[r2SCAN+rVV10] one In atom on a free-standing pristine PtSe₂ monolayer with the octahedral 1T structure, relaxed adsorption geometry (remark: the spin state depends on the k-mesh): In magnetic moment (Hirshfeld) = 0.08 Bohr magnetons, total magnetisation = 1 Bohr magnetons
[r2SCAN+rVV10] single In atom on freestanding 1T-HfS₂ monolayer with one S vacancy in the top S layer, at the saddle point for penetration through the sheet (remark: the spin state depends on the k-mesh): In magnetic moment (Hirshfeld) = 0.02 Bohr magnetons, total magnetisation = 1 Bohr magnetons
[r2SCAN+rVV10] one In atom on free-standing graphene with a six-atom hole (one ring) whose 6 rim atoms are replaced by O, at the transition state for passing through (remark: the spin state depends on the k-mesh): In magnetic moment (Hirshfeld) = 0.00 Bohr magnetons, total magnetisation = 0.67 Bohr magnetons